Computed values

Within r²SCAN ΔSCF with a full core hole, H3CO–Si(O)(O)–Si–OH dimers is found to have an O 1s binding energy shift of 0.26 eV, a ΔBE(Si 2p, left atom) of 2.49 eV and a Si 2p CLS (right atom) of 0.97 eV. Within Quantum ESPRESSO (PBE, equivalent core), the +1.5%-strained H3CO–Si(NH)–O–Si–H dimer structure is found to have an O 1s binding energy shift of 0.34 eV, a ΔBE(Si 2p, left atom) of 1.86 eV and a Si 2p CLS (right atom) of 1.23 eV. the Si–O–Si(NH) dimer capped with fluorine on the left and chlorine on the right, at a strain of +2% was studied in r²SCAN ΔSCF with a full core hole, where its O 1s binding energy shift equals -0.59 eV and its ΔBE(Si 2p, left atom) equals 1.84 eV. Within VASP (PBE, half hole), the Si(O)(O)–O–Si dimer terminated by HO (left) and CH3 (right) under +1% strain is found to have an O 1s binding energy shift of 1.33 eV and a Si 2p CLS (right atom) of 1.25 eV. Within VASP (PBE, half hole), HO–Si(NH)(O)–O–Si–CCH dimers at +0.5% strain is found to have an O 1s binding energy shift of 0.67 eV and a Si 2p CLS (right atom) of 1.46 eV. a surface composed of H2N–Si–O–Si–NH2 dimers was studied in VASP (PBE, half hole), where its O 1s binding energy shift equals -0.98 eV and its Si 2p CLS (right atom) equals 1.56 eV. the O-bridged Si dimer terminated by Cl (left) and H (right) was studied in r²SCAN ΔSCF with a full core hole, where its O 1s binding energy shift equals -0.81 eV and its ΔBE(Si 2p, left atom) equals 1.69 eV. the H3CO–Si(O)(O)–CH2–Si–H dimer under +1.5% strain was studied in VASP (PBE, half hole), where its O 1s binding energy shift equals 0.80 eV and its ΔBE(Si 2p, left atom) equals 3.25 eV.